Compound  Space group  Theory  Average distance from the Hf site to its 4 nearest neighbors [Å]
GeHf2N4  Pm  DFT-PBE  2.055
HfSiO4  P2  DFT-PBEsol  1.948